When the reaction of the OH⁻ anion with GeF3–SiH3 (model compound for SiGe) that cleaves the Ge–Si linkage in water (microsolvated by 3 extra waters, 1 mol/L etchant, associative route) is calculated with LC-ωPBE-D3(BJ)/SMD//B3LYP-D4 (remark: this method missed its lab check; ωB97M-V's barriers for Ge and SiGe are far above those from measured etch rates), the ΔG‡(25 °C, largest rise from reactants or any earlier minimum) is 160.5 kJ mol⁻¹ and the log10 of the per-bond transition state theory rate in s⁻¹ at 25 °C in 1 M etchant is -15.3. We ran RPBE//rev-vdW-DF2 on the reaction Cu(hfac)2* → Cu(hfac)* + hfac* on Al-terminated θ-CuAl2(001) precovered with 2.7 C2H5 per nm² (1.83 nm² cell, hfac: hexafluoroacetylacetonate) (remark: the surface itself rearranges; DFT didn't follow the whole path) and found that its transition-state energy relative to the gas-phase reactant is -1.32 eV. When thermal ALD of Mo on Mo(110) from MoH2(EtCp)2, then O2, then CH3OH (doses: 10 Pa for 2 s then 100 Pa for 10 s then 100 Pa for 10 s, with 5 s purges) is calculated with a mean-field microkinetic model on RPBE//rev-vdW-DF2 (worse than guessing on published processes) (remark: this model missed its lab check; the precursor already loosens a ligand as it lands; the model has no sink for the precursor's carbon, so any that stays limits growth; saturation is unsure, as dense layers rebuild the surface), the onset temperature of the ALD window in a scan from 50 to 400 °C is 175 °C. We ran binary-encounter-Bethe (BEB) theory on Hartree-Fock orbitals with an ωB97M-V threshold on gaseous Ru(CO)(NH3) (name: ammine(carbonyl)ruthenium) (remark: not checked against measurements; Hartree-Fock's electronic state may differ from DFT's) and found that its total electron impact ionisation cross-section at 50 eV is 12.2 Å², its total electron impact ionisation cross-section at 70 eV is 12.8 Å², its total electron impact ionisation cross-section at 100 eV is 12.6 Å², its total electron impact ionisation cross-section at 200 eV is 10.3 Å², its total electron impact ionisation cross-section at 500 eV is 6.21 Å² and its total electron impact ionisation cross-section at 1000 eV is 3.81 Å². We ran r²SCAN+rVV10 on an isolated slab with 6 metal-atom layers built from bulk ferroelectric Pca21 Hf0.5Zr0.5O2 in the (001) orientation (P along c, Hf and Zr ordered on alternate planes, 1×2 in-plane supercell, transfer of 1 O²⁻ per 53 Å² from the negative side to the positive side) (remark: not checked against measurements; it may have no barrier to the lower form; only metastable) and found that its mean M–(μ_2-O) bond distance on the face with positive bound charge is 1.98 Å, its average net atomic charge (Bader) of oxygen with 2 cation neighbors at the polarization's positive face is -1.27 e, its mean M–(μ_4-O) bond distance on the face with positive bound charge is 2.24 Å and its average net atomic charge (Bader) of oxygen with 4 cation neighbors at the polarization's positive face is -1.38 e. When a single gas-phase pair of neutral Co and Br atoms (head-on impact, CM-frame energies, lowest electronic state obtained) is calculated with scalar-relativistic LDA (remark: not checked against measurements), the distance of closest approach at 1000 eV is 0.569 Å and the distance of closest approach at 3000 eV is 0.3956 Å. We ran r²SCAN-D4//ωB97X-D3(BJ) on the gas-phase ion-pair formation e⁻ + InMe2(SH) → InMe2⁺ + SH⁻ + e⁻ (remark: not checked against measurements) and found that its thermodynamic threshold energy at 0 K is 7.00 eV. We ran harmonic transition-state theory on optB88-vdW//rev-vdW-DF2 on the reaction Ru(tmm)(CO)3* → Ru(tmm)(CO)2* + CO* on Ru(0001) (tmm: trimethylenemethane) (remark: the same calculation in rev-vdW-DF2 missed its lab check on barriers; the saddle is mainly another motion than the bond's breaking) and found that its log10 k_fwd (s⁻¹) at 200 °C is 9.4, its log10 k_fwd (s⁻¹) at 300 °C is 9.9, its log10 k_fwd (s⁻¹) at 400 °C is 10.2, its 300 °C reverse rate constant per site at unit coverages, log10(k/s⁻¹) is 1.8 and its log10 of the reactive sticking probability at 300 °C is 0.0. We ran r2SCAN on wurtzite Al0.75Sc0.25N with 8.33% Gd on the cation sublattice (zero external stress, random alloy modelled by one Al32Sc12Gd4N48 SQS) (remark: the same calculation in r2SCAN+rVV10 missed its lab check) and found that its high-frequency dielectric constant perpendicular to the c axis is 5.08 and its ε∞ parallel to c is 5.26. When the reaction Si-C + HF → Si-F + H-C of one molecule with one Si-C bond in H-free amorphous silicon oxycarbide with 9 at.% C (Si42C10O64 model) (at one 2.05 Å bond picked for a low transition state, with the attacked Si bonded to 2 O and 2 C, and the leaving C to 4 Si at angles of 100°, 101° and 113° to the bond, with the molecule beside it, before it reacts) is calculated with r²SCAN+rVV10 (remark: the glass is a bond-switching model), the Bader atomic charge Q of the attacked silicon centre is 2.95 e, the q_Bader(leaving C) is -2.66 e, the q_Bader(F of the molecule) is -0.78 e and the partial charge (Bader) on the transferred H is 0.75 e. When the reaction O-H* + HfCl4 → O-HfCl3* + HCl at a full inhibitor layer of butanethiol (bound by BuSH + OH* → C4H9S* + H2O; 3.1 per nm²) on amorphous Ta2O5 with 4.7 OH per nm² (1.27 nm² cell, gas at 10 Pa) is calculated with transition-state theory on HSE06-D3(BJ)//r²SCAN+rVV10 (remark: not checked against measurements; an unconfirmed saddle; one patch of a glass that a learned potential made; the slab has a lower form; with estimated vibrations), the log10 of the net rate per site in s⁻¹ at 150 °C, ignoring competing reactions is 2.3, the log10 of the net rate per site in s⁻¹ at 250 °C, ignoring competing reactions is 3.9 and the log10 of the net rate per site in s⁻¹ at 350 °C, ignoring competing reactions is 4.1. When gaseous SiI2⁺ (doublet, cation of: diiodosilylene) is calculated with ωB97X-D3(BJ), the ZPE is 0.058 eV. We ran r²SCAN-D4//ωB97X-D3(BJ) on the loss of F⁻ from VOF on gas-phase electron attachment to leave neutral VO (remark: not checked against measurements) and found that its thermodynamic threshold energy at 0 K is 2.26 eV. We ran r²SCAN+rVV10 on H-adsorbed NiSi(010) (7.1 atoms/nm² on the bare surface, Pnma setting with b shortest) (surface unit cell of 1.13 nm²) (remark: a rebuilt layer, which a real surface needn't reach; the starting surface has a lower form) and found that its E_vac − EF is 4.95 eV and its work function change relative to the unmodified surface is 0.16 eV. We ran LDA on anatase TiO2 with 1 La for Ti and 1 Ta for Ti in 8 formula units (lowest arrangement found, stress-free, space group P1, the ideal anatase cell's axes a ≤ b) (remark: not checked against measurements; the cell is polar, so this may be a frozen ferroelectric's response; includes local shifts around the defects) and found that its point-charge polarization with formal ionic charges is 7.7 μC cm⁻². We ran ωB97M-V//ωB97X-D3(BJ) on the gas-phase dissociative electron attachment e⁻ + Hf(OMe)4(OH2) → Hf(OMe)3(OH2) + OCH3⁻ (remark: not checked against measurements) and found that its thermodynamic threshold energy at 0 K is 3.68 eV. When single K atom on freestanding 1T-PtS2 monolayer with one S vacancy in the top S layer (adsorption site on approach from below) is calculated with r²SCAN+rVV10 (remark: this method missed its lab check), the vertical displacement from the sheet midplane, upward positive is -3.53 Å. We ran r2SCAN on an O atom (bonded to 3 In and 1 Zn; 3.37 Å from the defect) at an O vacancy (charge +2; the missing O was bonded to 1 In and 2 Ga; nearest metals Ga at 2.3 Å, In at 2.5 Å, Ga at 2.6 Å, In at 3.1 Å and In at 3.6 Å) in amorphous In-Ga-Zn oxide (In:Ga:Zn = 2:1:1) (remark: not checked against measurements; a learned potential made the glass; without the cell's charged background, about 0.2 eV higher per unit of positive charge; with the core hole its sign may differ) and found that its O 1s binding energy shift without final-state effects, relative to the O average in the defect-free film is 0.26 eV and its O 1s BE shift (initial state only, same atom, defective minus pristine) is 0.05 eV. When the reaction SiMe(NMe2)3 → C7H20N3Si* + H* (by C-H scission, on the surface's metal atoms; SiMe(NMe2)3 = tris(dimethylamino)(methyl)silane) on clean TiN (100) facet (1.16 nm² surface unit cell) is calculated with rev-vdW-DF2//r²SCAN+rVV10 (remark: not checked against measurements), the adsorbed-product state energy with respect to the isolated reactants is -0.41 eV. We ran ωB97M-V//ωB97X-D3(BJ) on H + SiH(CH3)3 → H2 + Si(CH3)3 (abstraction, gas phase) and found that its ΔHr(T = 298 K) is -31.4 kJ mol⁻¹, its reaction Gibbs energy ΔrG at 100 °C and 1 bar is -39.5 kJ mol⁻¹, its reaction Gibbs energy ΔrG at 200 °C and 1 bar is -41.7 kJ mol⁻¹, its reaction Gibbs energy ΔrG at 300 °C and 1 bar is -43.8 kJ mol⁻¹ and its reaction Gibbs energy ΔrG at 400 °C and 1 bar is -45.9 kJ mol⁻¹. When the reaction CoCp2 → Co(C5H5)* + C5H5* (CoCp2 = bis(cyclopentadienyl)cobalt) at a full inhibitor layer of acetylacetone (enol) (bound by Hacac → C5H7O2* + ½ H2; 2.7 per nm²), less one molecule per cell, on Cu(111) (clean surface) (1.48 nm² slab cell, gas phase at 10 Pa) is calculated with transition-state theory on rev-vdW-DF2//r²SCAN+rVV10 (remark: not checked against measurements; an unconfirmed saddle; the inhibitors move aside, over an unknown barrier; with estimated vibrations), the log10 of the net rate per site in s⁻¹ at 150 °C, ignoring competing reactions is -10.3, the log10 of the net rate per site in s⁻¹ at 250 °C, ignoring competing reactions is -8.4 and the log10 of the net rate per site in s⁻¹ at 350 °C, ignoring competing reactions is -8.8. We ran r2SCAN on wurtzite AlN with 8.33% Ga and 8.33% Y on the cation sublattice (zero external stress, random alloy modelled by one Al40Ga4Y4N48 SQS) (remark: the same calculation in r2SCAN+rVV10 missed its lab check) and found that its square of the thickness-mode electromechanical coupling factor kt is 7.0 %. When wurtzite GaN with 37.5% Sc on the cation sublattice (zero stress, one Ga30Sc18N48 SQS supercell, coherent switching path through the planar layered-hexagonal structure) is calculated with PBEsol (remark: not checked against measurements), the ΔEsw (switching barrier) is 148.9 meV per formula unit and the ΔE between final and initial polarization states, E_final − E_initial, with dopants kept on their original sites is -0.7 meV per formula unit. We ran HISS on a Ge dangling bond (backed by two Ge and one O) near the interface of HfO2 on Ge(001) (0.4 Å into the Ge from interface 2, the lower (001) face of Ge against HfO2, total charge +1, reaction: Ge-H + H on an anion → bare Ge + H2) (remark: one path at one site in one model; the bonds that change differ from those named; may include a change elsewhere in the stack; not checked against measurements) and found that its Ea (forward) is 2.62 eV.